Calculated properties

1. 6R-TaSe2 (space group R3m), N substituting for Se (site 3 of 4), 1 in 16: PET-MAD-S 1.6 (machine-learned potential) (remark: doubtful: it includes the strain energy of another functional's geometry) substitutional energy 0.51 eV
2. ZrTiTa2N4 (space group Pmm2), Hf substituting for Zr, under -1% of biaxial strain in the (001) plane (on the ordered crystal's own axes), 1 in 4: GGA-PBEsol (remark: doubtful) substitutional energy -0.12 eV
3. Ga₂B₄As₃Sb₃ (space group P3m1), Al dopant on a B site (Al_{B}) (site 3 of 4), 1 of 12 replaced: r²SCAN substitutional energy 0.09 eV
4. LuPdAl (space group P31m), Ni dopant on a Pd site (Ni_{Pd}) (6-fold site), 1 of 9 replaced: SevenNet-0 (machine-learned potential) (remark: doubtful: it relaxed to a cell whose proportions differ from the given one's by over 8%) substitutional energy 0.61 eV
5. LaCoC₂ (space group Amm2), Ni dopant on a Co site (Ni_{Co}), 1 of 8 replaced: GGA-PBEsol substitutional energy -0.11 eV
6. MgAu6 (space group P4/mmm), In substituting for Au (8-fold site), 1 in 24: r²SCAN substitutional energy -0.68 eV
7. BaNiGa₂ (space group Cmcm), Ag dopant on a Ni site (Ag_{Ni}), 1 of 8 replaced: GGA-PBEsol substitutional energy 0.51 eV
8. YbNiSb half-Heusler, Cu dopant on a Ni site (Cu_{Ni}), 1 of 8 replaced: PET-OMat-S (machine-learned potential) substitutional energy 0.86 eV
9. AgCu2Ga2 (space group P4/mbm), Zn substituting for Cu, 1 in 12: BEEF-vdW (remark: doubtful: it includes the strain energy of another functional's geometry) substitutional energy 0.43 eV
10. magnesium boron nitride (Mg₃BN₃) (space group P4/mmm), Mn dopant on a B site (Mn_{B}), 1 of 8 replaced: GGA-PBEsol substitutional energy 3.04 eV
11. ordered ZnS₀.₅Te₀.₅ (space group Cm), Bi dopant on a Te site (Bi_{Te}) (site 2 of 3), 1 of 9 replaced: r²SCAN substitutional energy 1.97 eV
12. Hf₆RuIn₂ (space group P6̄2m), Ag dopant on an In site (Ag_{In}), 1 of 6 replaced: LDA (remark: doubtful: it includes the strain energy of another functional's geometry) substitutional energy 1.02 eV
13. Ca₄NAsTe (space group Cmcm), S dopant on an As site (S_{As}), 1 of 4 replaced: LDA (remark: doubtful: it includes the strain energy of another functional's geometry) substitutional energy -0.75 eV
14. Sc₄Ge₂O (space group I4/mmm), Sb dopant on a Ge site (Sb_{Ge}), 1 of 10 replaced: MS-B86bl (remark: doubtful: it includes the strain energy of another functional's geometry) substitutional energy -0.15 eV
15. TiSnSe4 (space group P-1), In substituting for Sn, 1 in 4: optB88-vdW (remark: doubtful: it includes the strain energy of another functional's geometry) substitutional energy -0.05 eV
16. MgY2 (space group P4/mmm), La substituting for Y (13-fold site), 1 in 16: optB88-vdW (remark: doubtful: it includes the strain energy of another functional's geometry) substitutional energy -0.03 eV
17. TaPt3Se8 (space group P-3m1), P substituting for Se (site 2 of 4), 1 in 24: rVV10 substitutional energy 0.45 eV
18. SrLa₅Au₆ (space group C2/m), Ga dopant on an Au site (Ga_{Au}) (next to 6 Au, 6 La and 2 Sr), 1 of 18 replaced: r2SCAN+rVV10 (remark: doubtful) substitutional energy 0.40 eV
19. LaPtAs (space group P6₃/mmc), P dopant on an As site (P_{As}), 1 of 12 replaced: r²SCAN substitutional energy -0.23 eV
20. LaAg₂SnGe (space group I4mm), Ga dopant on a Ge site (Ga_{Ge}), 1 of 5 replaced: GGA-PBEsol substitutional energy 0.00 eV
21. Pt₆Pd₂B (space group Fm3̄m), Zn dopant on a Pt site (Zn_{Pt}), 1 of 24 replaced: r2SCAN+D3(BJ)-ATM substitutional energy -1.14 eV
22. vanadium aluminum carbide MAX phase, Mn dopant on a vanadium site (Mn_{V}), 1 of 16 replaced: GGA-PBEsol substitutional energy 0.88 eV
23. β-gallium telluride, Ge dopant on a Te site (Ge_{Te}), 1 of 16 replaced: r²SCAN (remark: doubtful: it includes the strain energy of another functional's geometry) substitutional energy 1.93 eV
24. ordered Cd₀.₆₂₅Hg₀.₃₇₅Se₀.₅Te₀.₅ (space group Pm), Zn dopant on a Hg site (Zn_{Hg}) (site 1 of 3), 1 of 6 replaced: r2SCAN+SOC (remark: doubtful: it includes the strain energy of another functional's geometry) substitutional energy -0.80 eV